{"formula": "Al3BC3", "sg": "P63cm", "case": "B on Al's site, site 4b at 1/3 2/3 0.03, in the growth that favours it most", "xc": "r2SCAN with HSE06 band edges", "formation energy with Fermi level in mid gap [eV]": 1.67}
{"formula": "BiTaO4", "sg": "Pnna", "case": "Sm on Bi's site, in the growth that favours it most", "xc": "r2SCAN with HSE06 band edges", "formation energy with Fermi level in mid gap [eV]": 0.85}
{"formula": "Sr2Zn2O2SeS", "sg": "P3m1", "case": "F on O's site, site 1c at 2/3 1/3 0.94, in the growth that favours it most", "xc": "r2SCAN with HSE06 band edges", "remark": "further charges may be stable", "formation energy with Fermi level in mid gap [eV]": 0.34}
{"formula": "monoclinic ordered Ga0.75Al0.25N", "sg": "Cm", "case": "nitrogen self-interstitial, in the growth environment that most promotes this defect", "xc": "r2SCAN with HSE06 band edges", "formation energy with Fermi level in mid gap [eV]": 5.59}
{"formula": "SrLaInO4", "sg": "Pca21", "case": "Y on Sr's site, in the growth that favours it most", "xc": "r2SCAN with HSE06 band edges", "formation energy with Fermi level in mid gap [eV]": -0.11}
{"formula": "monoclinic Y5ScN6", "sg": "C2/m", "case": "yttrium vacancy, Wyckoff position 4g (0, 0.34, 0), chemical potential limit giving the lowest defect formation energy", "xc": "r2SCAN with HSE06 band edges", "formation energy with Fermi level in mid gap [eV]": 5.51}
{"formula": "tetragonal yttrium thiophosphate (YPS4)", "sg": "I41/acd", "case": "substitutional hafnium on the yttrium site, 8a site at x = 0, y = 0.25, z = 0.38, growth conditions giving the lowest defect formation energy", "xc": "r2SCAN with HSE06 band edges", "remark": "further charges may be stable", "formation energy with Fermi level in mid gap [eV]": 1.16}
{"formula": "α-silver antimony sulfide", "sg": "C2/c", "case": "substitutional tin on the antimony site, in the growth environment that most promotes this defect", "xc": "r2SCAN with HSE06 band edges", "formation energy with Fermi level in mid gap [eV]": 0.35}
{"formula": "tetragonal SrCuSeF", "sg": "P4/nmm", "case": "fluorine on the selenium site, in the growth environment that most promotes this defect", "xc": "r2SCAN with HSE06 band edges", "formation energy with Fermi level in mid gap [eV]": 2.24}
{"formula": "rhombohedral YZnPO", "sg": "R-3m", "case": "substitutional holmium on the yttrium site, in the growth environment that most promotes this defect", "xc": "r2SCAN with HSE06 band edges", "formation energy with Fermi level in mid gap [eV]": 0.08}
{"formula": "cubic Zn2Ti3O8", "sg": "P4332", "case": "hydrogen interstitial, in the growth environment that most promotes this defect", "xc": "r2SCAN with HSE06 band edges", "remark": "further charges may be stable", "formation energy with Fermi level in mid gap [eV]": -0.37}
{"formula": "tetragonal ordered CdTe0.25Se0.25S0.5", "sg": "I-42m", "case": "hydrogen interstitial, in the growth environment that most promotes this defect", "xc": "r2SCAN+rVV10 with HSE06 band edges", "formation energy with Fermi level in mid gap [eV]": 1.12}
{"formula": "monoclinic BiIn3S4", "sg": "Cc", "case": "substitutional tin on the bismuth site, in the growth environment that most promotes this defect", "xc": "r2SCAN+rVV10 with HSE06 band edges", "formation energy with Fermi level in mid gap [eV]": -0.08}
{"formula": "cubic dysprosia", "case": "substitutional chlorine on the oxygen site, in the growth environment that most promotes this defect", "xc": "r2SCAN with HSE06 band edges", "remark": "further charges may be stable", "formation energy with Fermi level in mid gap [eV]": 0.01}
{"formula": "tetragonal Al2MoO6", "sg": "P42/mnm", "case": "aluminum vacancy, in the growth environment that most promotes this defect", "xc": "r2SCAN with HSE06 band edges", "formation energy with Fermi level in mid gap [eV]": 3.60}
{"formula": "tetragonal Cu6NbVTe8", "sg": "P-42m", "case": "vanadium on the niobium site, in the growth environment that most promotes this defect", "xc": "r2SCAN+rVV10 with HSE06 band edges", "formation energy with Fermi level in mid gap [eV]": -0.01}